PtRh3 in I4/mmm
functional: PBEsol+DMFT
largest lasting magnetic moment of any d shell in the paramagnetic regime: 0.156 Bohr magnetons
largest instantaneous d-shell magnetic moment: 1.317 Bohr magnetons
quasi-particle mass in units of the bare band mass: 1.197

Ti3CoZn2 in P4/mmm, Ni substituting for Co, 1 in 4
functional: PBEsol+DMFT
largest lasting magnetic moment of any d shell in the paramagnetic regime: 0.471 Bohr magnetons
largest instantaneous d-shell magnetic moment: 1.756 Bohr magnetons

VNi2Al3 in P4/mmm
functional: PBEsol+DMFT
largest lasting magnetic moment of any d shell in the paramagnetic regime: 0.279 Bohr magnetons
largest instantaneous d-shell magnetic moment: 1.879 Bohr magnetons

C3HfNbW in P3m1
functional: PBEsol+DMFT
largest lasting magnetic moment of any d shell in the paramagnetic regime: 0.078 Bohr magnetons
largest instantaneous d-shell magnetic moment: 1.651 Bohr magnetons

Ni8V in I4/mmm
functional: PBEsol+DMFT
largest lasting magnetic moment of any d shell in the paramagnetic regime: 0.175 Bohr magnetons
largest instantaneous d-shell magnetic moment: 1.886 Bohr magnetons
quasi-particle mass in units of the bare band mass: 1.777

Fe3Ni in P2/m, Fe-site Co (CoFe) (8-fold site), 8.33% Co substitution
functional: PBEsol+DMFT
largest lasting magnetic moment of any d shell in the paramagnetic regime: 2.124 Bohr magnetons
largest instantaneous d-shell magnetic moment: 2.526 Bohr magnetons

AlP2Pt10Ti in I4/mmm
functional: PBEsol+DMFT
largest lasting magnetic moment of any d shell in the paramagnetic regime: 0.186 Bohr magnetons
largest instantaneous d-shell magnetic moment: 1.544 Bohr magnetons
quasi-particle mass in units of the bare band mass: 1.060

CuAl2-type dichromium boride
functional: PBEsol+DMFT
largest lasting magnetic moment of any d shell in the paramagnetic regime: 0.208 Bohr magnetons
largest instantaneous d-shell magnetic moment: 1.910 Bohr magnetons
quasi-particle mass in units of the bare band mass: 1.245

O6PbRu2 in P-31m
functional: PBEsol+DMFT
largest lasting magnetic moment of any d shell in the paramagnetic regime: 0.773 Bohr magnetons
largest instantaneous d-shell magnetic moment: 1.830 Bohr magnetons
quasi-particle mass in units of the bare band mass: 1.843

Ca2Ir4MnP3 in P-4m2, Ir-site Cu (CuIr) (site 2 of 3), 25% Cu substitution
functional: PBEsol+DMFT
remark: not the ground state
largest lasting magnetic moment of any d shell in the paramagnetic regime: 3.059 Bohr magnetons
largest instantaneous d-shell magnetic moment: 3.326 Bohr magnetons

gallium vanadate in P2/c
functional: PBEsol+DMFT
largest lasting magnetic moment of any d shell in the paramagnetic regime: 0.000 Bohr magnetons
largest instantaneous d-shell magnetic moment: 1.444 Bohr magnetons

CoSn2Zr6 in P-62m
functional: PBEsol+DMFT
largest lasting magnetic moment of any d shell in the paramagnetic regime: 0.124 Bohr magnetons
largest instantaneous d-shell magnetic moment: 1.456 Bohr magnetons

AsHgPd5 in P4/mmm, Pd-site Ni (NiPd) (12-fold site), 1 in every 20 substituted
functional: PBEsol+DMFT
largest lasting magnetic moment of any d shell in the paramagnetic regime: 0.838 Bohr magnetons
largest instantaneous d-shell magnetic moment: 1.027 Bohr magnetons

AsCrTi in P-62m
functional: PBEsol+DMFT
largest lasting magnetic moment of any d shell in the paramagnetic regime: 0.314 Bohr magnetons
largest instantaneous d-shell magnetic moment: 1.982 Bohr magnetons
quasi-particle mass in units of the bare band mass: 1.331

AuFe2Rh, (100)-cut slab, film thickness ca. 8 Å, Miller indices {110} in the underlying tetragonal lattice, Ag substitution at the outermost Au positions
functional: PBEsol+DMFT
largest lasting magnetic moment of any d shell in the paramagnetic regime: 2.788 Bohr magnetons
largest instantaneous d-shell magnetic moment: 2.925 Bohr magnetons

Nb6STe in Pm-3
functional: PBEsol+DMFT
largest lasting magnetic moment of any d shell in the paramagnetic regime: 0.075 Bohr magnetons
largest instantaneous d-shell magnetic moment: 1.727 Bohr magnetons
quasi-particle mass in units of the bare band mass: 1.089

Co3FeGa4 in P4/mmm, Ga-site Al (AlGa) (next to 4 Co and 4 Fe), 12.5% Al substitution
functional: PBEsol+DMFT
remark: doubtful: the result may owe much to the strain of another method's geometry
largest lasting magnetic moment of any d shell in the paramagnetic regime: 0.770 Bohr magnetons
largest instantaneous d-shell magnetic moment: 1.841 Bohr magnetons

Sr2Cu3O5 in Cmmm
functional: PBEsol+DMFT
largest lasting magnetic moment of any d shell in the paramagnetic regime: 0.347 Bohr magnetons
largest instantaneous d-shell magnetic moment: 0.908 Bohr magnetons
quasi-particle mass in units of the bare band mass: 3.153

CaO10V4 in Pm
functional: PBEsol+DMFT
largest lasting magnetic moment of any d shell in the paramagnetic regime: 0.989 Bohr magnetons
largest instantaneous d-shell magnetic moment: 1.611 Bohr magnetons

C2N5Nb4V3 in Imm2, Nb-site Ta (Ta_Nb) (site 3 of 4), 25% Ta substitution
functional: PBEsol+DMFT
remark: doubtful: the run may have ended in a false, metastable or unconverged electronic or spin state
largest lasting magnetic moment of any d shell in the paramagnetic regime: 1.951 Bohr magnetons
largest instantaneous d-shell magnetic moment: 2.431 Bohr magnetons

MnNiSn in F-43m, Ni-site Co (CoNi), 1 in every 8 substituted
functional: PBEsol+DMFT
largest lasting magnetic moment of any d shell in the paramagnetic regime: 3.459 Bohr magnetons
largest instantaneous d-shell magnetic moment: 3.633 Bohr magnetons

cadmium indate in I41/amd, In-site Cr (CrIn), 1 in every 8 substituted
functional: PBEsol+DMFT
largest lasting magnetic moment of any d shell in the paramagnetic regime: 2.952 Bohr magnetons
largest instantaneous d-shell magnetic moment: 3.081 Bohr magnetons

D019 Fe3Ge, Ge-site Li (LiGe), 1 in every 6 substituted
functional: PBEsol+DMFT
largest lasting magnetic moment of any d shell in the paramagnetic regime: 1.737 Bohr magnetons
largest instantaneous d-shell magnetic moment: 2.317 Bohr magnetons

iron disilicide in Cmce
functional: PBEsol+DMFT
largest lasting magnetic moment of any d shell in the paramagnetic regime: 0.065 Bohr magnetons
largest instantaneous d-shell magnetic moment: 1.556 Bohr magnetons